a learned potential, on a structure that the potential relaxed and DFT didn't gives SrZrSb (I4/mmm) a volume after relaxation with a machine-learning interatomic potential instead of DFT of 28.70 Å³ per atom, a ΔEf with both energy and relaxation from an ML potential instead of DFT of -0.803 eV per atom and a ML-potential decomposition energy (negative if stable, structure relaxed by the potential and not by DFT) of 126 meV atom⁻¹. r2SCAN meta-GGA gives strontium lutetium oxide (Fd-3m) a computed smallest direct gap of 3.91 eV. r2SCAN meta-GGA gives the yttrium titanium silicide YTi2Si (Cmcm) a mean atomic volume of 19.8 Å³ per atom. r2SCAN meta-GGA predicts that Ni4SiP (Pmc21) has a computed Eg of 0.00 eV. r²SCAN+rVV10 predicts that Cs2I4Te (P4/mmm) has a density ρ of 4.19 g/cm^3, an E_hull (compound itself excluded from the hull) of 53 meV atom⁻¹ and a crystal binding energy relative to isolated atoms of 2.49 eV per atom. r2SCAN meta-GGA predicts that the (111) surface of Ba3WO6 (Fm-3m) (remark: perhaps lowered by a distortion) has a surface energy γ of 0.51 J/m^2. r²SCAN+rVV10 predicts that the (100) surface of TlCl (Pm-3m) has a semilocal IP of 4.93 eV and a semilocal electron affinity χ = E_vac − EC of 2.57 eV. r²SCAN+rVV10 gives a (001)-oriented surface of La-In compound LaIn2 (Imma) a workfunction of 2.87 eV.